Simulation summary

[r²SCAN] Si2 Ti1 (space group Cmcm, orthorhombic), rhenium diffusing interstitially, axes a < c < b: m_Re at the TS = 0 μ_B, saddle-point relaxation volume = 28.9 Å³, nearest rhenium-silicon distance at the transition state = 2.29 Å, nearest rhenium-titanium distance at the transition state = 2.64 Å